Simulation summary

Compound, Symmetry, System, Theory, Result
Ti12ZnGa3, P4/mmm, "Ge on the Ga site (site 2 of 2), 1/6 substitution", r2SCAN meta-GGA, a-axis lattice constant 4.006 angstrom; unit-cell parameter c 15.98 angstrom; average distance from the dopant site to its 12 nearest neighbors 2.822 angstrom; atomic volume change ΔΩ/Ω0 -0.191 %
Sr4Pt3P, Pmm2, "Na on the Sr site (next to 4 P and 3 Pt), 1/16 substitution", r2SCAN meta-GGA, a-axis lattice constant 4.406 angstrom; b 4.445 angstrom; unit-cell parameter c 10.88 angstrom; average distance from the dopant site to its 7 nearest neighbors 3.192 angstrom; atomic volume change ΔΩ/Ω0 -0.673 %